DFT results

| Formula | Symmetry | Functional | Atomic volume [A^3/atom] |
|---|---|---|---|
| Ni3Pt5GeSi7 | Pm | DFT (r2SCAN) | 14 |